Crystal & System & Method & Remark & Coating-induced spin moment change of the ferromagnetic slab [μB per molecule] \\
\hline
unmodified nickel (111) & ordered monolayer of the phosphonic acid C12H27O3P (R-PO(OH)2 → RPO3* + H2, R = dodecyl), coverage 3.21 molecules nm⁻², 1 per surface cell & optB88-vdW on rev-vdW-DF2 geometries & not checked against measurements; uncertain by about 0.2 μB & 0.4 \\